{"formula": "WOF4 + In(CH3)3 → WO(CH3)F3 + In(CH3)2F (gas-phase ligand exchange)", "xc": "ωB97M-V//ωB97X-D3(BJ)", "Eckart tunneling factor at the highest transition state (100 °C)": 1, "Eckart tunneling factor at the highest transition state (200 °C)": 1, "Eckart tunneling factor at the highest transition state (300 °C)": 1, "Eckart tunneling factor at the highest transition state (400 °C)": 1}
{"formula": "the gas-phase protolysis MoHCp(CO)3 + HCOOH → Mo(HCOO)Cp(CO)3 + H2", "xc": "ωB97M-V//ωB97X-D3(BJ)", "Eckart tunneling factor at the highest transition state (100 °C)": 1.1, "Eckart tunneling factor at the highest transition state (200 °C)": 1.1, "Eckart tunneling factor at the highest transition state (300 °C)": 1.1, "Eckart tunneling factor at the highest transition state (400 °C)": 1}
{"formula": "WO2Cl2 + HBr → WO2BrCl + HCl (gas-phase protonolysis)", "xc": "ωB97M-V//ωB97X-D3(BJ)", "Eckart tunneling factor at the highest transition state (100 °C)": 1.2, "Eckart tunneling factor at the highest transition state (200 °C)": 1.1, "Eckart tunneling factor at the highest transition state (300 °C)": 1.1, "Eckart tunneling factor at the highest transition state (400 °C)": 1.1}
{"formula": "WOF4 + SiCl(CH3)3 → WOClF3 + SiF(CH3)3 (gas-phase ligand exchange)", "xc": "ωB97M-V//ωB97X-D3(BJ)", "Eckart tunneling factor at the highest transition state (100 °C)": 1, "Eckart tunneling factor at the highest transition state (200 °C)": 1, "Eckart tunneling factor at the highest transition state (300 °C)": 1, "Eckart tunneling factor at the highest transition state (400 °C)": 1}
{"formula": "gas-phase abstraction Rh(EtCp)(cod) + CH3 → Rh(cyclo[CH2CH2CHCHCH2CHCHCH])(EtCp) + CH4", "case": "cod: 1,5-cyclooctadiene", "xc": "ωB97M-V//ωB97X-D3(BJ)", "Eckart tunneling factor at the highest transition state (100 °C)": 5.5, "Eckart tunneling factor at the highest transition state (200 °C)": 2.8, "Eckart tunneling factor at the highest transition state (300 °C)": 2, "Eckart tunneling factor at the highest transition state (400 °C)": 1.6}
{"formula": "MoO2F2 + H2O2 → MoO2(OOH)F + HF (gas-phase protonolysis)", "xc": "ωB97M-V//ωB97X-D3(BJ)", "Eckart tunneling factor at the highest transition state (100 °C)": 1.2, "Eckart tunneling factor at the highest transition state (200 °C)": 1.2, "Eckart tunneling factor at the highest transition state (300 °C)": 1.1, "Eckart tunneling factor at the highest transition state (400 °C)": 1.1}
{"formula": "gas-phase abstraction Pt(CH3)2(cod) + O → Pt(CH2)(CH3)(cod) + OH", "case": "cod: 1,5-cyclooctadiene", "xc": "ωB97M-V//ωB97X-D3(BJ)", "Eckart tunneling factor at the highest transition state (100 °C)": 1, "Eckart tunneling factor at the highest transition state (200 °C)": 1, "Eckart tunneling factor at the highest transition state (300 °C)": 1, "Eckart tunneling factor at the highest transition state (400 °C)": 1}
{"formula": "the gas-phase ligand exchange HfH2F2 + SiH4 → HfH3F + SiH3F", "xc": "ωB97M-V//ωB97X-D3(BJ)", "Eckart tunneling factor at the highest transition state (100 °C)": 1, "Eckart tunneling factor at the highest transition state (200 °C)": 1, "Eckart tunneling factor at the highest transition state (300 °C)": 1, "Eckart tunneling factor at the highest transition state (400 °C)": 1}